First-principles data

Q: What does r²SCAN give for KAmO2(CO3) (P63/mmc, #194)?
A: The nearest neighbours (C–O) is 1.29 Å, the nearest neighbours (Am–O) is 1.80 Å and the nearest neighbours (K–O) is 2.97 Å.

Task: estimate the r2SCAN+rVV10 result for Rb2Na3I5 (C2/m).
Answer: volume 39.6 Å³ per atom

Q: What does r²SCAN give for CaMgRh (Pnma, #62)?
A: The unscreened plasma energy of free electrons is 3.66 eV, the least unscreened plasma energy over polarisations is 3.45 eV, the lowest plasmon is 7.81 eV, the plasmonic quality −ε1/ε2 at 633 nm is 0.38, the sunlight absorbed by an opaque piece is 39 % and the daylight through a 10 nm film is 29 %.

Q: What does r²SCAN give for GdNi3 (R-3m)?
A: The colour CIELAB (L*) is 82, the colour CIELAB (a*) is 0.00, the colour CIELAB (b*) is 4 and the colour CIELAB (C*) is 4.